Calculated properties

compound, space group, method, remark, alloy formation enthalpy from the Pm-3m parent compounds CsCaBr3 and CsCaCl3 [meV per atom]
CsCaBrCl2, P4/mmm, WC, doubtful: it includes the strain energy of another functional's geometry, 2.509